compound, space group, method, result
Ti2V11, "R-3m, #166", r2SCAN meta-GGA, plasma frequency 2.37 eV; rms Fermi velocity 1.71 ×10⁵ m/s; resistivity times mean free path 16.8 ×10⁻¹⁶ Ω m²; lowest plasma frequency 1.80 eV; highest plasma frequency 2.61 eV; resistivity times mean free path along best axis 14.4 ×10⁻¹⁶ Ω m²
CoPd6Cu5, "Immm, #71", r2SCAN meta-GGA, plasma frequency 4.80 eV; rms Fermi velocity 4.86 ×10⁵ m/s; resistivity times mean free path 14.0 ×10⁻¹⁶ Ω m²; lowest plasma frequency 4.64 eV; highest plasma frequency 4.90 eV; resistivity times mean free path along best axis 12.6 ×10⁻¹⁶ Ω m²
Ti5Rh4In, "P4/mmm, #123", r2SCAN meta-GGA, plasma frequency 3.23 eV; rms Fermi velocity 2.72 ×10⁵ m/s; resistivity times mean free path 14.9 ×10⁻¹⁶ Ω m²; lowest plasma frequency 1.62 eV; highest plasma frequency 3.78 eV; resistivity times mean free path along best axis 11.2 ×10⁻¹⁶ Ω m²
LaIn2Ga, "P4/mmm, #123", r2SCAN meta-GGA, plasma frequency 5.73 eV; rms Fermi velocity 7.97 ×10⁵ m/s; resistivity times mean free path 12.8 ×10⁻¹⁶ Ω m²; lowest plasma frequency 5.10 eV; highest plasma frequency 6.02 eV; resistivity times mean free path along best axis 11.7 ×10⁻¹⁶ Ω m²
Ba6AgP2, "P-31m, #162", r2SCAN+rVV10, plasma frequency 1.23 eV; rms Fermi velocity 2.20 ×10⁵ m/s; resistivity times mean free path 76.9 ×10⁻¹⁶ Ω m²; lowest plasma frequency 1.21 eV; highest plasma frequency 1.24 eV; resistivity times mean free path along best axis 73.5 ×10⁻¹⁶ Ω m²
ScRhIrGa, "Pmmm, #47", r2SCAN meta-GGA, plasma frequency 3.14 eV; rms Fermi velocity 6.82 ×10⁵ m/s; resistivity times mean free path 35.3 ×10⁻¹⁶ Ω m²; lowest plasma frequency 2.74 eV; highest plasma frequency 3.81 eV; resistivity times mean free path along best axis 24.3 ×10⁻¹⁶ Ω m²
Sc3RhC4, "C2/m, #12", r2SCAN meta-GGA, plasma frequency 2.03 eV; rms Fermi velocity 3.14 ×10⁵ m/s; resistivity times mean free path 41.8 ×10⁻¹⁶ Ω m²; lowest plasma frequency 1.41 eV; highest plasma frequency 2.58 eV; resistivity times mean free path along best axis 29.2 ×10⁻¹⁶ Ω m²
Y3Mg3C, "Fd-3m, #227", r2SCAN meta-GGA, plasma frequency 1.85 eV; rms Fermi velocity 1.83 ×10⁵ m/s; resistivity times mean free path 29.0 ×10⁻¹⁶ Ω m²